DFT results

| Formula | Case | Method | Remark | Result |
|---|---|---|---|---|
| clean β-Si3N4(0001) slab | surface N atom (bonded to 2 Si, and to C of the adsorbate; 0.3 Å below the adsorbate-free surface's top heavy atom; one of 3 alike) beside intact adsorbed pyridine, at a coverage of 0.67/nm² | HSE06 ΔSCF on r2SCAN+rVV10 geometries | its lab check passed, but had no case like this; the surface is metastable, as it has a lower form | binding energy E_b of the nitrogen 1s level with respect to the vacuum level of the surface without adsorbates (calibrated to one measured line) 402.90 eV; N 1s binding energy shift relative to the substrate peak 0.24 eV |
| shorted MIM structure of (001)-oriented P4mm BaTiO3 with (110)-oriented, oxygen-terminated RuO2 plates | 11 cation planes thick, ending in BaO, rutile RuO2 strained to fit the film, single domain | TASK on r2SCAN+rVV10 geometries | not checked against measurements; an interface reacted; sensitive to spin | normal component of the electric field within the film (negative if directed against the polarisation) -0.5 MV/cm |
| polar Pca2₁ Hf0.5Zr0.5O2 with cation-site La and anion-site F fractions of 6.25% and 3.12% respectively | fully relaxed, one Hf15Zr15La2O62F2 SQS, uniform shift-across (SA) switching path through Pbcm, O passing through the cation planes | r2SCAN+rVV10 | this method missed its lab check; real films switch at far lower fields | forward intrinsic coercive field (maximum-slope estimate from the switching path) 15.8 MV/cm; E_c (intrinsic, max. path slope, backward) 15.0 MV/cm |
| sphalerite-structure GaN:(Be,Sn) with 16.7 at.% Be and 16.7 at.% Sn relative to all cations | cell and ions relaxed to zero stress, single Ga32Be8Sn8N48 SQS cell | r2SCAN+rVV10 | - | average QTAIM atomic charge of Ga 1.64 e; average QTAIM atomic charge of Sn 2.01 e; average QTAIM atomic charge of Be 1.73 e; average QTAIM atomic charge of N -1.71 e |